Calculated properties

According to r2SCAN, against HSE06's band edges, a H interstitial (H_i) in Cs2Mg3SnP4 (Cm, No. 8) has a defect formation energy of interstitial hydrogen in the +1 charge state for EF at the top of the valence band of 0.09 eV.
According to r2SCAN meta-GGA, Ba2Ca3Al5Si5 (P-6m2, No. 187) has a rigidity modulus of 42 GPa and a Young's modulus E of 100 GPa.
At the r2SCAN meta-GGA level, NiPtSi2 (Pmc21) shows an E_form of -0.58 eV atom⁻¹.
At the r2SCAN meta-GGA level, Y3Mg2CrS8 (R-3m, No. 166) shows a volume of 23.2 Å³ per atom.
According to r2SCAN+rVV10, the Ga2BiP (001) surface (I-42d, No. 122) has a surface energy σ of 0.86 J m-2.
At the r2SCAN+rVV10 level, a Na interstitial (Na_i) in MgHg2Se2S (Cmc21, No. 36) (remark: may include the filling of a band) shows a binding energy of a single interstitial Na atom of 0.73 eV and a voltage for inserting one sodium atom of 0.73 V.
According to DD-r2SCANH with spin-orbit coupling, wurtzite-derived Mg2SbN3 (Cmc21) has an energy by which the lowest direct gap exceeds the band gap with the DD-r2SCANH functional of 0.00 eV.
At the r2SCAN+rVV10 level, Ag3SnTe3 (P21/c, No. 14) shows a volume of 30.6 Å³ per atom.
According to optB86b-vdW, MgIn2GeN4 (I-42m) has an E_form of -0.34 eV atom⁻¹.
According to r2SCAN, against HSE06's band edges, a Cl interstitial (Cl_i) in ordered Ta0.5Nb0.5O2 (C2/m, No. 12) has an acceptor level above the VBM of 0.31 eV and a deepest defect level measured from the nearest band edge of 0.31 eV.
According to r2SCAN meta-GGA, DyBiSe3 (Pnma, No. 62) has an ion-clamped dielectric constant (r²SCAN) of 10.83.
According to r2SCAN+rVV10, A-site-ordered perovskite YCu3Cr4O12 has a volumetric mass density of 5.98 g cm⁻³, an energy relative to the most stable decomposition products of -16 meV per atom and a cohesive energy (E_coh) of 5.37 eV atom⁻¹.
At the the study of doping limits (r2SCAN+rVV10, against HSE06's band edges) level, CdGaON (Pna21) shows a p-type pinning energy relative to the VBM of 1.90 eV and an n-type doping limit (E_CBM − EF) of -1.07 eV.
At the the study of a defect in HSE06 (with r2SCAN's lattice and size correction) level, Mo substituting for Zr (MoZr) in polar orthorhombic zirconia shows a HSE06 donor charge transition level below the conduction band minimum of 2.93 eV, a HSE06 acceptor ionisation energy of the defect, measured from the top of the valence band of 3.82 eV and a HSE06 trap depth of the deepest defect level, relative to the nearest band edge of 2.57 eV.
At the r2SCAN+rVV10 level, TlCaBr3 (thallium calcium bromide) (Pnma, No. 62) shows a volumetric mass density of 4.93 g cm⁻³, an energy relative to the most stable decomposition products of 14 meV per atom and a cohesive energy (E_coh) of 3.56 eV atom⁻¹.
According to r2SCAN+rVV10, CrGeS3 (R-3, No. 148) has an E_form of -0.68 eV atom⁻¹.